Relaxed structures from a DFT study of S substituting for Al at the coincidence interface of Al3Sc(111) with N-terminated TiN(111)

They can include metastable forms and reference structures, such as a clean host or a free molecule. Learned potentials proposed many of the starting structures, and made any amorphous part.

A slab (Al53N48SSc18Ti36), relaxed in r2SCAN with the first 36 atoms held:
156
Lattice="8.6688 5.0049 0 -8.6688 5.0049 0 0 0 33.49" pbc="T T F"
Ti -2.889 1.67 12.505
Ti -0.014 1.67 12.505
Ti 2.89 1.67 12.505
Ti -7.231 4.176 12.472
Ti -4.341 4.185 12.505
Ti -1.452 4.176 12.472
Ti 1.438 4.185 12.505
Ti 4.328 4.176 12.472
Ti 7.217 4.185 12.505
Ti -2.904 6.675 12.505
Ti 0.001 6.675 12.505
Ti 2.876 6.675 12.505
N -1.452 2.543 13.804
N 4.328 2.543 13.804
N -8.645 4.993 13.804
N -5.816 4.993 13.804
N -2.866 4.993 13.804
N -0.037 4.993 13.804
N 2.913 4.993 13.804
N 5.742 4.993 13.804
N 1.438 7.548 13.804
N -4.341 2.508 13.945
N 1.438 2.508 13.945
N -1.451 7.513 13.945
Al -5.83 3.368 14.939
Al -2.852 3.368 14.939
Al -0.051 3.368 14.939
Al 2.928 3.368 14.939
Al 5.728 3.368 14.939
Al -7.231 5.793 14.939
Al -1.451 5.793 14.939
Al 4.328 5.793 14.939
Al 0.038 8.373 14.939
Sc -1.452 0.84 15.127
Sc -4.341 5.845 15.127
Sc 1.438 5.845 15.127
S -1.451 4.178 5.66
N -1.452 2.706 6.401
N -2.726 4.913 6.401
N -0.177 4.913 6.401
N -0.019 0.032 6.492
N -5.758 5.009 6.492
N 2.855 5.009 6.492
N 5.785 5.036 6.492
N -4.325 7.49 6.491
N 1.422 7.491 6.492
N -4.314 2.525 6.57
N 1.41 2.525 6.57
N -1.452 7.481 6.57
Ti -1.451 0.855 7.302
Ti -4.33 5.838 7.304
Ti 1.427 5.838 7.303
Ti 2.911 3.328 7.367
Ti 5.772 3.374 7.368
Ti -7.204 5.829 7.368
Ti 4.301 5.828 7.368
Ti 2.855 8.333 7.368
Ti -0.005 8.379 7.368
Ti -3.002 3.282 7.615
Ti 0.099 3.282 7.616
Ti -1.451 5.967 7.616
N -2.889 1.675 8.832
N -0.014 1.675 8.833
N -7.231 4.177 8.821
N -4.336 4.183 8.833
N 1.433 4.183 8.833
N 4.328 4.176 8.82
N 7.217 4.209 8.815
N -5.758 6.663 8.814
N -2.899 6.672 8.833
N -0.004 6.672 8.833
N 2.855 6.663 8.815
N -1.452 4.177 8.909
Ti -0.005 0.027 10.043
Ti -5.767 4.997 10.044
Ti 2.865 4.998 10.043
Ti 5.772 5.032 10.043
Ti -4.322 7.502 10.043
Ti 1.419 7.501 10.043
Ti -1.452 2.511 10.104
Ti 1.468 2.49 10.079
Ti -2.892 5.008 10.105
Ti -0.01 5.008 10.105
Ti -1.452 7.547 10.081
Ti 4.299 7.495 10.079
N 1.446 0.836 11.284
N -2.915 3.331 11.294
N 0.012 3.331 11.294
N 2.89 3.336 11.285
N 5.774 3.351 11.284
N -4.346 5.847 11.299
N 1.443 5.847 11.299
N 4.32 5.841 11.285
N 7.218 5.839 11.3
N -1.452 5.866 11.294
N 2.876 8.341 11.284
N -0.008 8.356 11.284
Al -2.908 1.684 17.402
Al 0.002 1.684 17.399
Al 2.874 1.682 17.406
Sc -7.231 4.179 17.382
Al -4.343 4.169 17.401
Sc -1.453 4.18 17.391
Al 1.436 4.166 17.399
Sc 4.327 4.179 17.382
Al 7.215 4.168 17.401
Al -2.89 6.688 17.401
Al -0.018 6.688 17.402
Al 2.89 6.688 17.4
Sc -4.344 2.515 19.748
Sc -1.456 7.516 19.749
Al -0.012 0.011 19.767
Al -1.458 2.52 19.779
Sc 1.43 2.515 19.752
Al 4.326 2.518 19.775
Al -5.791 5.014 19.775
Al -2.899 5.015 19.779
Al -0.016 5.016 19.78
Al 2.878 5.018 19.768
Al 5.767 5.016 19.77
Al 1.434 7.521 19.771
Sc -1.46 0.846 22.134
Al 1.426 0.841 22.12
Al -5.782 3.349 22.137
Al 5.774 3.345 22.138
Al -2.895 3.359 22.143
Al 2.88 3.362 22.119
Al -1.46 5.844 22.145
Sc -4.354 5.859 22.14
Sc 1.433 5.859 22.134
Al 4.323 5.854 22.127
Al -0.013 8.354 22.124
Al -0.019 3.355 22.151
Sc 1.421 9.186 24.449
Al -2.892 1.69 24.529
Al -0.032 1.659 24.516
Al 2.87 1.687 24.505
Al -4.364 4.221 24.535
Al 1.444 4.219 24.516
Sc 4.322 4.199 24.452
Al -2.941 6.684 24.542
Al -0.015 6.678 24.528
Sc -1.472 4.196 24.559
Al 7.209 4.221 24.551
Al 2.849 6.676 24.551
Sc 1.445 2.516 26.807
Sc -4.303 2.558 26.842
Sc -1.466 7.473 26.842
Al -1.401 2.342 26.889
Al 4.282 2.547 26.935
Al -5.835 5.045 26.931
Al 0.17 5.065 26.89
Al 2.906 5.044 26.986
Al 5.789 4.997 27.009
Al 1.467 7.523 27.012
Al -0.016 9.995 26.989
